| crystal | symmetry | system | theory | remark | min. optical phonon freq. at Γ (imag. as negative) [1/cm] |
|---|---|---|---|---|---|
| MoO₄Ta | P-42₁m | - | PET-OMat-S (machine-learned potential) | doubtful: it relaxed to a cell whose proportions differ from the given one's by over 8% | 125.8 |
| Hf2RuN3 | P-3m1 | - | SevenNet-l3i5 (machine-learned potential) | - | -274.9 |
| vanadium(III) oxide chloride | Pmmn | under biaxial strain of +2.25% in the (001) plane, other dimensions fixed | rVV10 | - | -177.2 |
| ordered SnS₀.₅Se₀.₅ | Pmn2₁ | - | rVV10 | - | 32.05 |
| germanium(II) sulfide | - | two-dimensional crystal | CHGNet 0.3.0 (machine-learned potential) | - | 55.90 |
| Al₂CoCu | P-6m2 | - | EAM (force field) | doubtful: it relaxed to a cell whose proportions differ from the given one's by over 8% | 65.04 |
| rock salt strontium monotelluride | Fm-3m | +0.8% (001) biaxial strain | DFT (PBEsol) | - | 114.7 |
| CdLi₆O₄ | P4₂/nmc | - | MACE-MPA-0 (machine-learned potential) | - | 69.60 |